DFT results

Calculations on Cd-doped monoclinic HfO2 (P21/c) with Cd on 3.12% of cation sites and charge-compensating vacancies on 1.56% of O sites (zero pressure, one Hf31CdO63 SQS) with r²SCAN+rVV10 yield a mean Bader charge on Cd atoms of 1.33 e, a mean Bader charge on Hf atoms of 2.72 e and a mean Bader charge on O atoms of -1.36 e.
Calculations on hydroxylated bixbyite In2O3(111), with 3.4 bridging OH per nm², after adsorbing 1.1 HCl per nm² (1.78 nm² cell) with r²SCAN+rVV10 (remark: a rebuilt layer, which a real surface needn't reach) yield a Bader charge state (average net charge) of newly added H attached to 1 O of 0.61 e and an average H-O distance for added H with 1 bonded O neighbors of 0.986 Å.